Computed values

1. silicon, interstitial Sc atom, charge +2, spin 1/2, about C3v symmetry, nucleus: Sc with 10 Si at 2.49 to 2.83 Å, part of the defect and with the most spin: DFT-HSE06 N↑ − N↓ in the atom's Voronoi cell 0.350 electrons, l = 0 projected spin population in the atom's PAW sphere 0.005 electrons, p contribution to the site's PAW-sphere spin magnetisation 0.007 electrons, integrated d spin density inside the atomic PAW sphere 0.303 electrons